Calculated properties

Task: estimate the rev-vdW-DF2 result for a sheet of TiS2 in R3m (1 layer).
Answer: E_vac − E_CBM 6.21 eV

Q: What does DFT-LDA give for a (010)-oriented CrV₁₁ surface in Cmmm (18.8 Å film) (remark: doubtful: it includes the strain energy of another functional's geometry)?
A: The specific surface energy is 2.81 J/m^2.

Q: What does DFT (PBEsol) give for a neutral Te-on-Sn antisite (next to 3 S and 3 Se) in Sn4S3Se4Te in R3m (24-atom cell)?
A: The electronic DOS in a window of about ±0.4 eV centered on the Fermi energy is 0.266 states/eV per atom.

Q: What does DFT (r2SCAN) give for Ni₃Sn in I4/mmm?
A: The lattice constant a is 3.761 angstrom and the lattice constant c is 7.106 angstrom.

Q: What does DFT (r2SCAN) give for MgAl2O4 in I41/amd?
A: The computed largest E_g near the Fermi energy is 6.226 eV and the computed E_gap (HOMO-LUMO) is 6.226 eV.

Task: estimate the DFT (PBEsol) result for ErCoSi2 in Cmcm.
Answer: volume per atom 15.7 Å³/atom

Q: What does DFT (r2SCAN) give for GdIr₄LuTi₄ in Cmmm?
A: The formation energy is -0.89 eV per atom.

Q: What does hybrid DFT (HSE06) give for a (110) film of MgYAuAg (about 7 Å thick)?
A: The electronic DOS in a window of about ±0.2 eV centered on the Fermi energy is 0.512 states/eV per atom.

Task: estimate the DFT (PBEsol) result for a (101̄0)-oriented AgCs₂I₆La surface in P3̄m1 (21.7 Å film).
Answer: E_vac − E_CBM 2.65 eV

Q: What does r2SCAN+D3(BJ) give for a neutral yttrium vacancy defect (site 1 of 2) in La₃LuO₉Y₂ in P3m1 (30-atom cell)?
A: The M_tot per cell is 2.994 μ_B and the maximum spin magnetic moment on a single atom is 0.494 μ_B.

Q: What does r2SCAN+D3(BJ)-ATM+SOC give for a neutral vanadium vacancy defect (site 1 of 2) in HfN₆Nb₃V₂ in P3m1 (48-atom cell, from the pure elements)?
A: The formation enthalpy is 3.31 eV.

Task: estimate the hybrid DFT (HSE06) result for a (100)-oriented As₂MgZr₂ surface in P4/mbm (14.6 Å film).
Answer: computed energy band gap 0.00 eV

Q: What does DFT-LDA give for a neutral tellurium vacancy defect (site 2 of 3) in ordered CdS₀.₅Te₀.₅ in P3m1 (36-atom cell)?
A: The computed E_gap (HOMO-LUMO) is 0.154 eV.

Q: What does HISS give for a neutral selenium vacancy defect (next to 2 Hf and 1 Sn) in a sheet of HfS₂Se₄Sn₂ (27-atom cell) (remark: doubtful)?
A: The ionization potential (IP) is 6.50 eV.

Q: What does SevenNet-0 (machine-learned potential) give for GaIr₂Zn in Cmmm?
A: The volume per atom is 14.2 Å³/atom.

Q: What does DFT (r2SCAN) give for the (001) surface of V11Mo in Immm (12.6 Å film)?
A: The electronic DOS in a window of about ±0.2 eV centered on the Fermi energy is 1.519 states/eV per atom.